crystal & space group & system & theory & remark & vertical emission energy for radiative hole capture at charge state -3 [eV] & E_opt (vertical), hole photoionization to the valence band from charge -2 [eV] \\
\hline
monoclinic HfO₂ & P2₁/c & La_Hf–C_O complex, at the O site with 4 Hf neighbors (average distance 2.20 Å), spin moment 1 μB in the -2 charge state and 0 μB in the -3 charge state, with the -3 charge state in a metastable structure & HISS & the pair isn't bound at some charges; the host also self-traps holes; such values missed their lab check & 3.69 & 5.70 \\